NiVSi [No. 62], (210)-oriented surface, Si-terminated, with V beneath
functional: DFT (r2SCAN)
work function: 4.82 eV